Calculated properties

C$_{2}$H$_{10}$N$_{2}$O$_{5}$ (P2$_{1}$2$_{1}$2) by TASK => m$_{e}$* 2.35 m₀